First-principles data

[DFT (r2SCAN)] amorphous InGaZnO4 of low density (5.53 g/cm³), Ga atom (bonded to 4 O; 3.94 Å from the defect) at interstitial H (charge -1; as H on metal; nearest metals In at 1.9 Å, In at 2.0 Å, In at 3.6 Å, In at 3.7 Å and In at 3.7 Å) (remark: not checked against measurements; a learned potential made the glass; usually not the lowest form at this charge; without the cell's charged background, about 0.2 eV higher per unit of positive charge; with the core hole its sign may differ): initial-state chemical shift of the Ga 1s binding energy from its mean in the defect-free film = 0.32 eV, change in the atom's initial-state Ga 1s binding energy on introducing the defect = 0.01 eV